Calculated properties

Crystal & Symmetry & Method & Result \\
\hline
VZr3Te8 & C2/m, monoclinic & r²SCAN+rVV10 & mean Zr Bader volume 14.8 Å³; mean V Bader volume 12.2 Å³; mean Te Bader volume 39.1 Å³ \\
CaFe2AmO6 & P21 & r²SCAN+U & energy above the hull (EAH) 55 meV per atom; ρ 7.06 g/cm3; formation energy per atom including spin-orbit coupling -2.473 eV per atom \\
FeRh2Si & P4/mmm, tetragonal & r²SCAN & local magnetic moment on Rh 0.30 Bohr magnetons; local magnetic moment on Fe 3.34 Bohr magnetons \\
Ba8AuGe2 & C2/m & r²SCAN & bulk modulus (K) 15.4 GPa \\
CaBa3P2Br2 & Cm, monoclinic & r²SCAN+rVV10 & heat of formation -1.81 eV per atom \\
Rb2KC2O6 & C2/m, monoclinic & r²SCAN & heat of formation -1.74 eV per atom \\
Bi6Cr2O15 & Ccc2 & r²SCAN & electron effective mass mn* (density of states) 3.6 m_0; electron effective density of states (Nc) at room temperature 1.7e+20 cm^-3; energy difference between the first and second conduction bands 0.05 eV; hole effective mass 12 m_0; density-of-states mass md* for holes 8.5 m_0; valence band effective density of states Nv at room temperature 6.2e+20 cm^-3 \\
LaPd4Zn2Al & R-3m & r²SCAN & reflectance (λ = 450 nm) 49 %; reflectance (λ = 550 nm) 58 %; reflectance (λ = 633 nm) 70 %; reflectance (λ = 650 nm) 72 % \\
(NH4)2PO3F & Pna21 & r²SCAN+rVV10 shifted to the HSE06 gap & refractive index in the long-wavelength limit 1.48; high-frequency dielectric constant 2.19; RI at 589 nm 1.49; birefringence in the long-wavelength limit 0.025; birefringence value (Δn) at λ = 589 nm 0.026; reciprocal dispersive power 83 \\
C28H28CuN14 & P-1 & HSE & size of the largest magnetic moment inside any copper atomic sphere 0.74 Bohr magnetons \\
Zn2AuCu2Ti2 & R-3m, rhombohedral & r²SCAN & heat of formation -0.20 eV per atom \\
CrYO4F & C2/m, monoclinic & r²SCAN shifted to the HSE06 gap & refractive index in the long-wavelength limit 1.95; high-frequency dielectric constant 3.81; RI at 589 nm 2.02; birefringence in the long-wavelength limit 0.118; birefringence value (Δn) at λ = 589 nm 0.134; reciprocal dispersive power 18 \\
Ir6MoV & P-6m2, hexagonal & r²SCAN & Im ε_inter at ħω = 0.5 eV 46; Im ε_inter at ħω = 0.75 eV 48; Im ε_inter at ħω = 1 eV 42; Im ε_inter at ħω = 1.25 eV 40; Im ε_inter at ħω = 1.5 eV 44; Im ε_inter at ħω = 2 eV 43 \\
Ga4InBa2Ge3 & P-4m2, tetragonal & r²SCAN & mean Ba Bader volume 26.7 Å³; mean In Bader volume 25.4 Å³; mean Ga Bader volume 20.9 Å³; mean Ge Bader volume 25.4 Å³ \\
Ta2InSe4 & Imm2, orthorhombic & r²SCAN+rVV10 & size of the Ta NMR quadrupolar coupling CQ 793 MHz; frequency of the uppermost Ta NQR line 170 MHz \\
NbHfN & P3m1, trigonal & r²SCAN & heat of formation -1.20 eV per atom \\
aluminate sodalite Al6Ca4O12S & - & r²SCAN & size of the Al NMR quadrupolar coupling CQ 2.62 MHz; frequency of the uppermost Al NQR line 0.786 MHz; O-site Vzz 2.39 ×10²¹ V/m²; quadrupole asymmetry parameter for oxygen 0.33; size of the O NMR quadrupolar coupling CQ 1.48 MHz; frequency of the uppermost O NQR line 0.434 MHz \\
RbAu(SeO4)2 & P-1 & r²SCAN shifted to the HSE06 gap & refractive index in the long-wavelength limit 1.86; high-frequency dielectric constant 3.45; RI at 589 nm 1.91; birefringence in the long-wavelength limit 0.261; birefringence value (Δn) at λ = 589 nm 0.314; reciprocal dispersive power 21 \\
Al3CoZr2 & P63/mmc, hexagonal & r²SCAN & absorption cross section per particle volume (C_abs/V) for a small sphere immersed in water, 400 to 700 nm 14 μm²/μm³; absorption cross section per particle volume (C_abs/V) for a small sphere immersed in water, 700 to 1350 nm 5.1 μm²/μm³ \\
Cu5La4BaO12 & P4/m, tetragonal & r²SCAN shifted to the HSE06 gap & energy at which direct absorption first reaches 1 per micrometre 3.21 eV; computed onset–gap separation (E_onset − E_gap) 0.45 eV; energy at which direct absorption first reaches 10 per micrometre 3.26 eV; coefficient of direct absorption for 589 nm light 0.00 per μm; ideal solar cell efficiency η (thickness L = 0.5 μm, direct absorption) 2.5 % \\
ScB12C2 & Imma, orthorhombic & r²SCAN & modulus of rigidity 247 GPa; elastic modulus 554 GPa; Poisson's ratio (μ) 0.12; ρ 3.02 g/cm3; bulk modulus (K) 244 GPa; universal anisotropy index (5G_V/GR + KV/KR − 6) 0.08 \\
NbRu2Cu & P4/mmm & r²SCAN & Im ε_inter at ħω = 3 eV 28; Im ε_inter at ħω = 5 eV 10 \\
Sn3AlBa2 & Cm, monoclinic & r²SCAN & bare plasma frequency ωpl 2.69 eV; r.m.s. Fermi speed 4.68 ×10⁵ m/s; ρ·λ 33.1 ×10⁻¹⁶ Ω m²; minimum plasma frequency 2.39 eV; maximum plasma frequency 2.83 eV; ρλ along the most favorable axis 29.6 ×10⁻¹⁶ Ω m² \\
Cu3Pt2La & Cmmm, orthorhombic & r²SCAN & stiffness coefficient c44 50.6 GPa; stiffness coefficient c55 62.8 GPa; stiffness coefficient c66 54.5 GPa \\
NiCdKCl6 & C2, monoclinic & r²SCAN+U+rVV10 & heat of formation -1.21 eV per atom \\
Tl5Br4Cl & Immm, orthorhombic & r²SCAN+rVV10 & Tl 6s orbital occupancy per atom 1.9; normalized first moment of the occupied Tl 6s projected density of states about the VBM -3.90 eV; Tl 6p orbital occupancy per atom 0.8; Br 4p orbital occupancy per atom 5.4; normalized first moment of the occupied Br 4p projected density of states about the VBM -2.06 eV; Cl 3p orbital occupancy per atom 5.4 \\
Bi2Li8Po & Immm, orthorhombic & r²SCAN & splitting of the top two valence bands 0.06 eV \\
Au2Cu2Pd & Cmc21, orthorhombic & r²SCAN & real dielectric function ε1(633 nm) -8.6; imaginary part of the dielectric function at 633 nm 16 \\
Co3ZrSc2 & P-3m1, trigonal & r²SCAN & local magnetic moment on Zr -0.33 Bohr magnetons \\
V4AuC2S & P-6m2 & r²SCAN & unscreened Drude plasma frequency ħω_p 3.36 eV; smallest eigenvalue of the unscreened plasma frequency tensor 2.63 eV; energy of the lowest-lying plasmon 10.53 eV; −ε1/ε2 at 633 nm 0.07; fraction of incident sunlight absorbed by an opaque specimen 39 %; luminous transmittance T_lum for a 10 nm thin film 21 % \\
GaInZr4N2 & P-6m2, hexagonal & r²SCAN & absorptive part ε2 of the interband dielectric function averaged from 800 to 2500 nm 28 \\
Au2CuMg4 & R-3m, rhombohedral & r²SCAN & stiffness coefficient c11 124 GPa; stiffness coefficient c12 58.2 GPa; stiffness coefficient c13 43.3 GPa; stiffness coefficient c33 122 GPa; stiffness coefficient c44 30.6 GPa; stiffness coefficient c14 -7.7 GPa \\